Calculated properties

rocksalt NpS(001) (13.5 Å slab) was studied in PBEsol, where its N(E) within ~0.2 eV of E_F equals 3.292 states/eV per atom, its spin polarization near the Fermi level equals 84.78 % and its maximum atom-resolved spin moment equals 3.432 μ_B.